Simulation summary

amorphous Al0.8Si0.2O1.16N0.29/GaN by r2SCAN with hybrid band edges (remark: a learned potential made the glass) => VBM of GaN relative to Al0.8Si0.2O1.16N0.29 0.361 eV
crystalline Ti3Zr on an amorphous HfO2 substrate, with 7 interfacial O atoms per nm² by r2SCAN with HSE06 band edges (remark: a learned potential made the glass; doubtful) => p-type barrier height 4.479 eV
amorphous B0.6Al0.4O1.5/SiGe by r2SCAN with hybrid band edges (remark: a learned potential made the glass; this method failed its lab check) => CBM of B0.6Al0.4O1.5 relative to SiGe 3.58 eV, VBM of SiGe relative to B0.6Al0.4O1.5 4.359 eV
AlN/Al0.5625Ga0.4375N heterojunction, coherently strained to (0001)-oriented AlN by HSE06+SOC (remark: this method failed a lab check: barrier for holes) => VBM of AlN relative to Al0.5625Ga0.4375N -0.355 eV